Computed values

When NaCl-type AlN with Sc substituting 8.33% of the cations (stress-free, one quasi-random Al44Sc4N48 cell) is calculated with DFT (r2SCAN) (remark: the same calculation in r2SCAN+rVV10 missed its lab check), the energy relative to the wurtzite-type (B4) structure is 293.2 meV per formula unit.
When the Cl + Cr system (two neutral atoms in free space) (lowest electronic state found, spin-unrestricted) is calculated with scalar-relativistic r²SCAN, the net number of unpaired spins at a separation of 0.2 Å is 1, the net number of unpaired spins at a separation of 0.25 Å is 1, the net number of unpaired spins at a separation of 0.3 Å is 1, the net number of unpaired spins at a separation of 0.35 Å is 1, the net number of unpaired spins at a separation of 0.4 Å is 3 and the net number of unpaired spins at a separation of 0.45 Å is 1.